Calculated properties

At the PBE+D3 level, a 2D form of Hg2GeO4 (Fddd) (layer number N = 1) shows a hole mass (harmonic mean over directions) of 6.127 m_e.
According to DFT-PBEsol, a neutral Pt vacancy in ZrPtSi2 (Pmn21) (32-atom cell, from the pure elements) has a formation energy of 2.25 eV.